{"formula": "monoclinic KMgAsO4", "sg": "#5", "xc": "DFT-PBEsol", "volume [Å³/atom]": 17.6}
{"formula": "tetragonal Hf3ZrC4", "sg": "#123", "xc": "r²SCAN+rVV10+SOC", "calculated band gap [eV]": 0.00}